SnTi2Se6 (space group R-3)
functional: r2SCAN+D3(BJ)-ATM
volume per atom: 23.8 A^3/atom

MgPdCuSi (space group F-43m)
functional: WC
calculated energy band gap: 0.00 eV

Zn2SSe (space group P3m1), +1% biaxial strain in the (0001) plane
functional: OFR2
total energy per atom referenced to zero strain: 1.187 meV/atom
mean in-plane stress σ∥ (positive = tensile): 1.409 GPa

white tin (elemental tin), -3.6% uniaxial strain along [100], other dimensions held
functional: r2SCAN
ρ(300 K): 9.8 μΩ cm
expt.: unstrained Sn (I41/amd): resistivity 11.4 μΩ cm (293 K)